First-principles data

r²SCAN+rVV10 gives a C atom (in C5H2F6O2; bonded to H and 2 C) of reacted hexafluoroacetylacetone (enol) (turned into C6H5F6O2 (with CH3 from the slab, on Si)) on (101) face of alpha-cristobalite SiO₂ with 2.4 O-bound trimethylsilyl groups and 2.4 OH groups per square nanometre (adsorbed at a surface density of 0.61 × 10¹⁴ per cm²) (remark: one of several forms of this termination; other products may be lower) a bond length d(C-H) of 1.08 Å, a minimum bond distance r_min(C–C) of 1.34 Å, a d_max(C–C) of 1.51 Å and a height z (z = 0 at the top heavy atom of the adsorbate-free surface) of 0.8 Å.